According to the study of adsorption in HSE06 (starting from r2SCAN's structures), the (100) surface of PrTaO4 (space group I41/amd) has an adsorption energy of OH by HSE06 of 2.16 eV.
At the r2SCAN+rVV10 level, the (0 0 1) facet of tetragonal ErAgTe2 (space group P-421m) shows a surface energy of 0.52 J/m².
According to r2SCAN, the (0 1 3) facet of orthorhombic W3MnB4 (space group Pmm2) has a surface energy of 2.81 J/m².
At the r2SCAN level, the (0001) facet of rhombohedral Ba3PdAs2 (space group R-3m) shows a surface energy of 0.52 J/m².